Q: What does r²SCAN+rVV10 give for Mn3PSe8 (space group R-3m)?
A: The mean on-site interatomic force constant (IFC) for Mn is 185 N/m, the mean on-site interatomic force constant (IFC) for P is 132 N/m and the mean on-site interatomic force constant (IFC) for Se is 115 N/m.

Q: What does r²SCAN+rVV10 give for Rb2ZrAs2S6 (space group P-3)?
A: The mean on-site interatomic force constant (IFC) for Rb is 32 N/m, the mean on-site interatomic force constant (IFC) for Zr is 162 N/m, the mean on-site interatomic force constant (IFC) for As is 187 N/m and the mean on-site interatomic force constant (IFC) for S is 113 N/m.

Q: What does r²SCAN+rVV10 give for CsBaPS4 (space group Pnma)?
A: The mean on-site interatomic force constant (IFC) for Cs is 29 N/m, the mean on-site interatomic force constant (IFC) for Ba is 69 N/m, the mean on-site interatomic force constant (IFC) for P is 381 N/m and the mean on-site interatomic force constant (IFC) for S is 136 N/m.

Q: What does r²SCAN+rVV10 give for Bi2Sb2Te3Se3 (space group R3m)?
A: The mean on-site interatomic force constant (IFC) for Bi is 81 N/m, the mean on-site interatomic force constant (IFC) for Sb is 76 N/m, the mean on-site interatomic force constant (IFC) for Te is 78 N/m and the mean on-site interatomic force constant (IFC) for Se is 63 N/m.

Q: What does DFT-r2SCAN give for AgPdO(PO4) (space group P-1)?
A: The mean on-site interatomic force constant (IFC) for Ag is 88 N/m, the mean on-site interatomic force constant (IFC) for Pd is 461 N/m, the mean on-site interatomic force constant (IFC) for P is 830 N/m and the mean on-site interatomic force constant (IFC) for O is 283 N/m.

Task: estimate the r²SCAN+U result for Dy2Co(SO4)2(TeO3)2 (space group P-1).
Answer: mean on-site interatomic force constant (IFC) for Dy 212 N/m, mean on-site interatomic force constant (IFC) for Co 192 N/m, mean on-site interatomic force constant (IFC) for Te 492 N/m, mean on-site interatomic force constant (IFC) for S 1234 N/m and mean on-site interatomic force constant (IFC) for O 304 N/m

Q: What does r²SCAN+U give for Sr2FeGaO5 (space group Cmc2_1)?
A: The mean on-site interatomic force constant (IFC) for Sr is 135 N/m, the mean on-site interatomic force constant (IFC) for Fe is 229 N/m, the mean on-site interatomic force constant (IFC) for Ga is 354 N/m and the mean on-site interatomic force constant (IFC) for O is 172 N/m.

Q: What does r²SCAN+U give for melilite-type Ba2CoGe2O7?
A: The mean on-site interatomic force constant (IFC) for Ba is 99 N/m, the mean on-site interatomic force constant (IFC) for Co is 195 N/m, the mean on-site interatomic force constant (IFC) for Ge is 579 N/m and the mean on-site interatomic force constant (IFC) for O is 224 N/m.

Q: What does DFT-r2SCAN give for SrCdB2O5 (space group C2/c)?
A: The mean on-site interatomic force constant (IFC) for Sr is 120 N/m, the mean on-site interatomic force constant (IFC) for Cd is 141 N/m, the mean on-site interatomic force constant (IFC) for B is 615 N/m and the mean on-site interatomic force constant (IFC) for O is 330 N/m.

Q: What does DFT-r2SCAN give for Rb2PdH4 (space group P4_2/mnm)?
A: The mean on-site interatomic force constant (IFC) for Rb is 27 N/m, the mean on-site interatomic force constant (IFC) for Pd is 294 N/m and the mean on-site interatomic force constant (IFC) for H is 75 N/m.

Task: estimate the r²SCAN+rVV10 result for Ba2AuSe (space group Pmmn).
Answer: mean on-site interatomic force constant (IFC) for Ba 56 N/m, mean on-site interatomic force constant (IFC) for Au 39 N/m and mean on-site interatomic force constant (IFC) for Se 54 N/m

Q: What does r²SCAN+U give for MnAuO3 (space group P2_1/m)?
A: The mean on-site interatomic force constant (IFC) for Mn is 308 N/m, the mean on-site interatomic force constant (IFC) for Au is 494 N/m and the mean on-site interatomic force constant (IFC) for O is 248 N/m.